With r²SCAN+rVV10, we obtain for CsCl-type cesium bromide (No. 221) a magnetic moment per atom of 0.00 μB/atom.
With r²SCAN, we obtain for Ga3RhO6 (No. 12) a modulus of rigidity of 73 GPa and a Young's modulus of 193 GPa.
Calculations on Ag3AuRu2(SO4)6 (No. 2) with r²SCAN yield a ρ_calc of 4.57 g/cm^3, a cohesive energy (E_coh) of 4.16 eV/atom and a total density of states (TDOS) at EF of 0.13 per eV per atom.
Calculations on Cu4Be3Sn (No. 129) with r²SCAN+rVV10 yield an incompressibility of 100 GPa.
Calculations on AgAl4O7 (C2/m) with r²SCAN yield an E_hull (compound itself excluded from the hull) of 70 meV/atom.
Calculations on the (001) facet of Ba2PdHO2 (No. 71) with the study of adsorption in BEEF-vdW (on RPBE's structures) yield a BEEF-vdW ensemble uncertainty in the O adsorption energy of 0.17 eV.
Calculations on TiVC2 (No. 129) with r²SCAN yield a magnetic moment per atom of 0.00 μB/atom.
With r²SCANh, we obtain for Bi4Nb10WTcO36 (No. 2) a ρ_calc of 6.57 g/cm^3 and an E_hull (compound itself excluded from the hull) of 26 meV/atom.